* fluorinated monoclinic ZrO2(-111), with 18.0 F per nm², ligand transfer F* + Ga(NMe2)3 → NMe2* + GaF(NMe2)2, which hands NMe2 to a top Zr atom (originally bonded to 5 F and 3 O), 1.33 nm² cell: RPBE//r2SCAN+rVV10 (remark: not checked against measurements; the starting site has a lower form; the surface is metastable, as it has a lower form) adsorption energy E_ads prior to reaction, with negative values for exothermic adsorption 0.65 eV, energy change of reaction, separated reactants to products after desorption 0.39 eV, ΔE_rxn (separated reactants → adsorbed products, before desorption) 0.26 eV, E_des of the gaseous product 0.13 eV, reaction energy ΔE = E(separated products) − E(separated reactants), lowest-energy surface structure found 0.34 eV
* bare AlN(10-10), etch step *AlBr + HBr(g) → *AlBr-Br + H (on 1 N) (HBr splitting its H-Br bond; once the site has reacted with 1 HBr), 0.93 nm² cell: RPBE//r2SCAN+rVV10 (remark: not checked against measurements) adsorption energy ΔE_ads of the unreacted species (more negative = more strongly bound) -0.37 eV
* fluorinated m-HfO2(-111) with 18.3 F/nm², ligand transfer F* + Si(CH3)4 → CH3* + SiF(CH3)3, which hands CH3 to a top Hf atom (originally bonded to 5 F and 3 O), A = 1.31 nm² per surface cell: RPBE//r2SCAN+rVV10 (remark: not checked against measurements; the starting site has a lower form; the surface is metastable, as it has a lower form) adsorption energy E_ads prior to reaction, with negative values for exothermic adsorption 0.31 eV, reaction energy ΔE = E(separated products) − E(separated reactants), lowest-energy surface structure found 0.87 eV
* H-covered Si(110) with one adatom bound to each topmost Si, etch step (*Si)(*SiH)SiCl2 + HCl(g) → (*Si)SiCl3 + *SiH2 (HCl breaking the Si-Si chain bond; once the site has reacted with 1 HCl), 1.25 nm² slab model: r2SCAN+rVV10 (remark: not checked against measurements) adsorption energy ΔE_ads of the unreacted species (more negative = more strongly bound) -0.20 eV, ΔE (separated reactants → product) 0.38 eV
* bixbyite-structure In2O3(111) surface hydroxylated with 3.4 bridge-bonded OH per nm², reaction OH* + aniline → NHPh* + H2O (surface group's replacement), lateral cell area of 1.78 nm²: rev-vdW-DF2//r2SCAN+rVV10 (remark: not checked against measurements) E_ads of the unreacted molecule (negative = bound) -1.30 eV, reaction energy at the most stable site found, from separated reactants to separated products -0.08 eV
* hydroxylated (101) surface of α-cristobalite SiO2, 4.9 OH nm⁻², all single silanols, reaction O-AlCl2* + H2O → O-AlCl(OH)* + HCl (co-reactant's ligand exchange; following O-H* + AlCl3 → O-AlCl2* + HCl; the grafted Al is bonded to one O and one OH of the surface), lateral cell area of 1.63 nm²: HSE06-D3(BJ)//r2SCAN+rVV10 (remark: not checked against measurements) E_ads of the unreacted molecule (negative = bound) -0.96 eV, energy change on going from the separated reactants to the separated products 0.29 eV, reaction energy at the most stable site found, from separated reactants to separated products 0.19 eV, ΔE_rxn from the separated reactants to the adsorbed products, prior to desorption -0.21 eV, product desorption energy 0.50 eV
* clean Ge(001) 2×1, reaction NH3(g) → NH2* + H* (dissociative adsorption) at the two atoms of one dimer (bare Ge and bare Ge), lateral cell area of 2.56 nm²: HSE06-D3(BJ)//r2SCAN+rVV10 (remark: not checked against measurements) E_ads of the unreacted molecule (negative = bound) -1.16 eV, reaction energy ΔE, separated reactants → product -0.91 eV
* β-Si3N4(0001) functionalized with 6.0 NH2 and 6.0 NH per square nanometer, reaction N-SiH2I* + H → N-SiHI* + H2 (hydrogen abstraction by a radical; following N-H* + SiH2I2 → N-SiH2I* + HI; the grafted Si is bonded to one NH of the surface), lateral cell size 1.50 nm²: HSE06-D3(BJ)//r2SCAN+rVV10 with a CCSD(T) cluster correction (remark: not checked against measurements; no other adsorption site was searched) binding energy of the reactant to the surface (negative if bound) 0.01 eV